First-principles data

tetragonal Ga2CS (space group I-42d, #122) by HSEsol -> calculated band-gap energy 2.43 eV
hexagonal zirconium(IV) sulfide (space group P63mc, #186), +1% uniaxial strain along [11-20] by HISS -> calculated band-gap energy 2.29 eV; vs measured: unstrained ZrS2 (phase not stated): band gap = 1.68 eV (single crystal, 298 K, indirect, E perpendicular to c, optical transmission)
orthorhombic Ba2AuCu (space group Amm2, #38), on the lattice of Ca2AuCu by HSE06 hybrid DFT -> calculated band-gap energy 0.00 eV
monoclinic cadmium nitride (space group C2/m, #12), on the lattice of Ca3N2 by HSEsol -> calculated band-gap energy 0.00 eV
monoclinic Ir2Cu2Pd (space group C2/m, #12) by HSE06 hybrid DFT -> calculated band-gap energy 0.00 eV
tetragonal BaGaAlSe4 (space group P4/nbm, #125), -0.75% biaxial strain in the (001) plane by r2SCANh -> calculated band-gap energy 2.89 eV
Cd4HgSTe4 (space group R3m) by HSE06 hybrid DFT -> calculated band-gap energy 0.73 eV
orthorhombic molybdenum diboride (space group Pmmn, #59) by DFT-LDA -> calculated band-gap energy 0.00 eV; vs measured: MoB2 (phase not stated): band gap = 0 eV (a metal, no gap)